First-principles data

Compound  Space group  System  Theory  Remark  Result
tetragonal ordered Sr$_{0.5}$Ca$_{0.5}$TiO$_3$  P4/mmm, tetragonal  -  PBEsol+U  -  computed smallest direct gap 2.301 eV
hexagonal molybdenum phosphide  P$\bar{6}$m2, hexagonal  +0.8% [11$\bar{2}$0] uniaxial strain  PET-MAD-S 1.6 (machine-learned potential)  -  ΔE vs. the undeformed cell 0.824 meV atom⁻¹; σ (uniaxial, tension positive) 2.314 GPa
Mg2SSe  F-43m  -  DFT (PBE)  -  average volume per atom 25 Å³ per atom
cubic ordered Ba$_{0.75}$Ca$_{0.25}$F$_2$  Pm$\bar{3}$m, cubic  -  DFT (PBE)  without LO-TO splitting  highest-frequency Γ mode without LO–TO splitting 330 cm⁻¹
tetragonal barium titanate  P4mm, tetragonal  -  DFT (PBE)  doubtful  reciprocal of the direction-averaged inverse hole effective mass 1.269 mₑ
orthorhombic intermetallic IrCo$_5$  Amm2, orthorhombic  -  DFT (PBE)  -  average volume per atom 12 Å³ per atom
Nb4Zr2C3  C2/m  -  r2SCAN meta-GGA  -  avg. NN distance at the Zr site (3 neighbors) 2.303 angstrom
tetragonal AuNiO$_2$ (gold nickel oxide)  P$\bar{4}$m2, tetragonal  under uniaxial strain of +3.6% in the [110] direction, other dimensions fixed  DFT (PBEsol)  -  average DOS within approximately ±0.2 eV of the Fermi level 0.679 states/eV per atom; ΔE vs. the undeformed cell 7.433 meV atom⁻¹; σ (uniaxial, tension positive) 5.732 GPa
monoclinic Na$_4$SnO$_3$ (sodium tin oxide)  Cc, monoclinic  biaxially strained by -0.8% in the (100) plane  PBEsol+D3(BJ)  -  reciprocal of the direction-averaged inverse hole effective mass 2.104 mₑ; ΔE vs. the undeformed cell 0.377 meV atom⁻¹; ⟨σ$_∥$⟩ (tension positive) -0.660 GPa
tetragonal yttrium tantalate  P$\bar{4}$m2, tetragonal  -  LDA (VWN)  doubtful  effective mass of electrons 0.65 mₑ
hexagonal intermetallic MnCo  P$\bar{6}$m2, hexagonal  -  DFT-LDA  without LO-TO splitting  highest-frequency Γ mode without LO–TO splitting 330 cm⁻¹
trigonal ordered W$_{0.75}$Mo$_{0.25}$S$_{0.5}$Se$_{1.5}$  P3m1, trigonal  -1% [1$\bar{1}$00] uniaxial strain  PBE+D3(BJ)  -  ΔE vs. the undeformed cell 1.275 meV atom⁻¹; σ (uniaxial, tension positive) -2.058 GPa
CoIrAl2  P4/mmm  -  DFT (PBEsol)  -  calculated density 10.25 g cm⁻³; average nearest-neighbor distance 2.498 angstrom; cell length a 2.921 angstrom; unit-cell parameter c 5.795 angstrom; avg. NN distance at the Ir site (12 neighbors) 2.687 angstrom
cubic intermetallic CaHgBi  F$\bar{4}$3m, cubic  -  PBE+D3  -  E$_f$ -0.4 eV/atom
alpha-PbMgNa$_2$  -  -  DFT (PBEsol)  -  E$_f$ -0.1 eV/atom
DyBi2O4F  P4/mmm  -  rSCAN  -  computed energy band gap 0.2 eV